First-principles data

Calculations on RhPtZnCd intermetallic [Pmmm] with HSE06 hybrid DFT yield a lowest zone-center optical phonon frequency (negative if imaginary) of 65.35 cm-1.

With SOGGA, we obtain for FeNi3Al4 [P4/mmm] a lowest zone-center optical phonon frequency (negative if imaginary) of 127.2 cm-1.

With PET-MAD-S 1.6 (machine-learned potential), we obtain for BiKSeTe [R3m] a lowest zone-center optical phonon frequency (negative if imaginary) of 58.65 cm-1, a mean κ_lat (T = 300 K) of 1.167 W/m·K, a phonon thermal conductivity perpendicular to the c-axis at 300 K of 1.314 W/m·K, a κL,c(300 K) of 0.871 W/m·K and a mean phonon thermal conductivity κph at 300 K, excluding phonon-isotope scattering of 1.169 W/m·K.

Calculations on GeCu2O4 [Fddd] (+2% (110) biaxial strain) with HSE06 hybrid DFT yield a lowest zone-center optical phonon frequency (negative if imaginary) of 115.4 cm-1.